First-principles data

compound & symmetry & case & theory & total magnetic moment per atom [Bohr magnetons per atom] \\
\hline
Li4FeN2 & Immm & - & r2SCAN meta-GGA & 0.36 \\
CuCr5Se8 & F-43m & -1.2% biaxial strain in the (001) plane & r²SCAN-L & 1.07 \\
trigonal H6 Li1 Mn1 Tl2 & P-3m1 & on the lattice of Cs2LiMnH6 & DFT (PBEsol) & 0.21 \\
BaV3O8 & C2/m & +2% biaxial strain in the (001) plane, other dimensions held & BEEF-vdW & 0.08 \\